First-principles data

r2SCAN gives a Zn atom (bonded to 4 O; 3.45 Å from the defect) at interstitial H (charge -1; as a hydroxyl; nearest metals Zn at 2.2 Å, Zn at 2.4 Å, Zn at 2.4 Å, Zn at 2.5 Å and Zn at 2.6 Å) in amorphous GaZnO_x (Ga/Zn = 1/2) (remark: not checked against measurements; a learned potential made the glass; metals trap two of the electrons, and in HSE06 such forms are almost never as stable as charge +1; includes a lasting rearrangement of the glass; without the cell's charged background, about 0.2 eV higher per unit of positive charge; with the core hole its sign may differ) an initial-state Zn 1s core-level binding energy shift relative to the Zn average in the defect-free film of -0.36 eV and a Zn 1s binding energy shift without final-state effects, relative to the same atom in the absence of the defect of -0.14 eV.
PBEsol ΔSCF on r2SCAN geometries gives a silicon atom occupying an aluminum lattice site adjacent to an oxygen atom occupying an arsenic lattice site in AlAs (charge 0, atom: O with 3 Al at 1.89 Å, part of the defect) (remark: such values missed their lab check; one k-point can split like atoms by about 0.3 eV) an O 1s core-level binding energy shift relative to substitutional O on the As site in charge state +1 of -0.61 eV.
r2SCAN ΔSCF on r2SCAN+rVV10 geometries gives a C atom (bonded to H and 2 C, and to Cu of the surface) of intact adsorbed acetylacetone (enol) on adsorbate-free Cu (100) facet (coverage 0.99 per nm²) (remark: its lab check passed, but had no case like this) a binding energy of the C 1s photoemission line (zero at the Fermi level, calibrated using one measured line) of 284.14 eV.
ωB97M-V/SMD//B3LYP-D4 gives TS2 for In–P bond cleavage in In(OH)2(H2O)-PH2 (InP cluster model) by aqueous OH⁻ (2 further explicit waters, etchant at 1 mol/L, hydrolysis; at this point: H transfer) a WBI of the In–P bond to the leaving group of 0.03, an IAO net charge q(In) of the central atom of 1.56 e and an IAO charge q(P) of the leaving atom of -0.46 e.
r2SCAN+rVV10 on rev-vdW-DF2 geometries gives an ordered monolayer of the sulfonic acid C8H18O3S (R-SO3H → RSO3* + H*, R = octyl, H* on a surface anion) on bare tetragonal SrTiO3(001), SrO-ended (4.95 molecules per nm², 3 per cell) (remark: not checked against measurements) a grafting energy per molecule from the vapour onto the ungrafted surface (favourable when negative) of -3.31 eV.
HSE06 predicts that a rhodium atom occupying a hafnium lattice site in ordered Hf0.5Zr0.5O2 (Pc) (net spin 2 μB at charge +1 and 1 μB at charge 0) (remark: the host also self-traps holes; from an extrapolated curve; such barriers missed their lab check, and real ones can be far lower) has a classical hole trapping barrier from configuration-coordinate potential energy curves, defect charge 0 before capture of 0.01 eV.
DD-PBE0 on HSE06 geometries gives substitutional magnesium adjacent to substitutional arsenic in diamond (C) (charge 0, spin 1/2, about C3v symmetry, nucleus: C with 4 C at 1.52 to 1.55 Å, 2.79 Å from the atom with the most spin, mean of 3 alike) an isotropic HFCC for ¹³C of 8.70 MHz, a ¹³C anisotropic hyperfine parameter b (A∥ = a + 2b) of 1.76 MHz and a ∫(ρ↑ − ρ↓) dV over the atom's Voronoi cell of 0.013 electrons.
HSE06 ΔSCF on r2SCAN+rVV10 geometries gives a Mo atom (bonded to 2 O and 2 Cl, and to 2 O of the surface) of intact adsorbed MoO2Cl2 on hydroxylated monoclinic (-111) HfO2 with surface densities of 2.3 × 10¹⁴ cm⁻² terminal OH, 2.3 × 10¹⁴ cm⁻² bridging OH and 2.3 × 10¹⁴ cm⁻² H2O (coverage 0.76 per nm²) (remark: not checked against measurements; a bond of the surface opens; less sure, as electrons probably drifted into a level that the hole pulls down; less sure for a transition metal in a compound) a Mo 3d5/2 core-electron binding energy shift (ΔCEBE) from Mo attached to 2 O and 2 Cl in an isolated MoO2Cl2 molecule of -1.89 eV.
HSE06 predicts that a Si atom (bonded to 1 H at 1.67 Å and 4 Si at 2.34 to 2.47 Å; bonded to the added H; 6.5 Å into the Si from the interface) at interstitial H (charge -1; 7.4 Å into the Si from the interface) in a stack of Si4O5N2/Si(001) interface (remark: one small model of the interface) has a ground-state intrinsic atomic orbital (IAO) charge on the silicon atom of 0.09 e.
r2SCAN with semicore states predicts that a Ga atom (bonded to 4 O at 1.84 to 1.88 Å) (the higher in coupling of 2 such) in amorphous InGaO_x (In/Ga = 1/2) (defect-free, quenched sample 8) (remark: such values missed their lab check; a learned potential made the glass) has a C_Q(⁷¹Ga) of 7.6 MHz.
optB88-vdW on rev-vdW-DF2 geometries predicts that an ordered monolayer of the alcohol C8H18O (R-OH → RO* + ½ H2, R = octyl) on Pt(111) (clean surface) (5 molecules per nm², 1 per cell) (remark: not checked against measurements; noisy by about 0.05 eV) has a substrate work function before coating of 5.99 eV.
binary-encounter-Bethe (BEB) theory on G0W0 levels//ωB97X-D3(BJ) gives gaseous (SiMe2OMe)2O (name: 1,3-dimethoxytetramethyldisiloxane) (remark: this method missed its lab check) a peak value of the total electron ionisation cross-section Q_ion of 29.8 Å².
HSE06 on r2SCAN geometries predicts that an O atom (bonded to 1 In and 2 Ga; 2.74 Å from the defect) at interstitial H (charge +1; as a hydroxyl; nearest metals Ga at 2.4 Å, Ga at 2.5 Å, Ga at 2.6 Å, Ga at 2.8 Å and Ga at 3.1 Å) in amorphous InGaO_x (In/Ga = 1/5) (remark: such values missed their lab check; a learned potential made the glass; includes a lasting rearrangement of the glass) has a ¹⁷O quadrupolar coupling constant C_Q of 6.46 MHz.
HSE06 predicts that C interstitial near the nitrided SiO2/4H-SiC interface on the polar faces (5.6 Å into the amorphous SiO2 from interface 1, the Si face, (0001), of 4H-SiC against nitrided SiO2, bonded to 1 O + 1 Si at charge +2, bonded to 1 O + 2 Si at charge -1) (remark: one site in one model; this method missed its lab check) has a C-13 A_iso for the atom with the most unpaired spin in the -1 charge state of 46.6 MHz.
HSE06 on r2SCAN geometries predicts that an O atom (bonded to 1 Ga and 2 Zn; 3.54 Å from the defect) at an O vacancy (charge 0; the missing O was bonded to 1 Ga and 2 Zn; nearest metals Zn at 1.6 Å, Zn at 1.6 Å, Ga at 1.6 Å, Zn at 3.2 Å and Zn at 3.4 Å) in amorphous GaZnO_x (Ga/Zn = 1/5) (remark: such values missed their lab check; a learned potential made the glass) has a ¹⁷O quadrupolar coupling constant C_Q of 4.37 MHz.
DD-r2SCAN gives a technetium atom occupying a titanium lattice site in rutile (TiO2) (net spin 3 μB at charge 0 and 2 μB at charge -1) (remark: depends on the cell's size; the host also self-traps holes; such values missed their lab check) a PL band width W(0 K) for hole capture by the -1 state of 0.50 eV.
r2SCAN ΔSCF on r2SCAN+rVV10 geometries gives an S atom (in SH; bonded to H, and to 2 In of the surface) of the adsorbed product of the step OH* + H2S → SH* + H2O on hydroxylated cubic bixbyite In2O3(111) (3.4 bridging OH/nm²) (coverage 0.56 per nm²) (remark: its lab check passed, but had no case like this; the product may have lower forms) a S 2p3/2 binding energy (referenced to the vacuum level of the adsorbate-free surface, calibrated to one measured line) of 166.46 eV.
rev-vdW-DF2 gives the band of the O-H stretch of OH bonded to Si (one mode per cell) at the reacting site after the step Hf-O-H* + ZrCl4 → Hf-O-ZrCl3* + HCl (earlier: HfCl4 binds at O-H and loses Cl as HCl, then H2O replaces the grafted group's Cl with OH, releasing HCl (three times)) on hydroxylated α-cristobalite SiO2(101) (single silanols, 4.9 OH/nm²) (1.6 nm² cell) (remark: such values missed their lab check in r2SCAN+rVV10; the product may have lower forms) a harmonic vibrational wavenumber ν̃ of 3665 cm-1.
r2SCAN+rVV10 predicts that Ge(110), with one H on each top Ge atom, after adsorbing 26.5 O per nm² (1.36 nm² cell) (remark: a rebuilt layer, which a real surface needn't reach; this method missed its lab check on level shifts) has a ΔV_vac relative to the unmodified surface, referenced to the bulk-like potential in the slab interior of 1.53 eV.
rev-vdW-DF2//r2SCAN+rVV10 predicts that the ligand transfer F* + SiCl(CH3)3 → Cl* + SiF(CH3)3, which hands Cl to a top Al atom (originally bonded to 2 O and 2 F) on fluorinated α-Al2O3(0001) with 10.2×10¹⁴ F/cm² (1.37 nm² cell) (remark: not checked against measurements; the starting site has a lower form) has an adsorption energy before reaction (negative if bound) of -0.70 eV, a reaction energy ΔE = E(separated products) − E(separated reactants) of -0.15 eV, a ΔE from separated reactants to adsorbed products, prior to desorption of -0.88 eV and a product desorption energy of 0.73 eV.
ωB97M-V//ωB97X-D3(BJ) gives the reactant complex of the gas-phase ligand exchange SiH3N(CH3)2 + Ga(CH3)3 → SiH2(CH3)(N(CH3)2) + GaH(CH3)2 (singlet) (remark: not checked against measurements) an enthalpy minus the summed enthalpies of the isolated reactants, all at 298 K of -69.9 kJ/mol.
ωB97M-V/SMD//B3LYP-D4 with no outer waters predicts that aqueous [NbO(H3SiO4)2(OH)(H2O)2] (distorted octahedral, singlet, ligand bound by 2 O, protonated at O ×6; ligand, in any protonation state: silicate) has an orbital energy of the HOMO of -10.999 eV, a LUMO energy level (E_LUMO, potentially a diffuse state) of 0.444 eV, a solvation energy ΔE_solv in implicit solvent of -222.8 kJ/mol and a dipole moment μ of 15.88 D.
rev-vdW-DF2 predicts that the TS for inward diffusion of F into the stepped Rh(211) surface (1.4 F atoms/nm², between its most stable site up to 2.15 Å deep and that 2.15 to 4.3 Å deep) (remark: the saddle leads to a state with a displaced host atom) has a F z-coordinate relative to the top atoms of the clean slab (positive towards vacuum) of -2.82 Å, a minimum F–Rh interatomic distance of 2.03 Å and a Bader effective charge of F of -0.64 e.
HSE06 gives a gallium atom occupying a zirconium lattice site in m-ZrO2 (net spin 2 μB at charge +1 and 1 μB at charge 0, in a metastable form at charge +1) (remark: the same atoms are lower as another defect; the host also self-traps holes; such energies were too low in their lab check) a vertical photoionisation energy for hole release from charge state +1 of 1.64 eV.